{"compound": "MgCdZn2O4", "space_group": "P3m1", "system": "at 16 GPa", "method": "GGA-PBEsol", "calculated E_gap [eV]": 0.59}
{"compound": "ordered ZnSe0.5Te0.5", "space_group": "P-4m2", "method": "GW (G0W0@PBE)", "calculated E_gap [eV]": 1.44, "lab value": "ZnSe0.5Te0.5 (alloy, F-43m): band gap 2.3 eV"}
{"compound": "GeSnO4", "space_group": "Pmn21", "method": "LDA", "hole effective mass (harmonic mean over directions) [m0]": 1.512}
{"compound": "F3HgRb", "space_group": "Pm-3m", "system": "(001) in-plane biaxial strain of +3%, no out-of-plane cell relaxation", "method": "HSE06@PBE", "calculated E_gap [eV]": 2.44}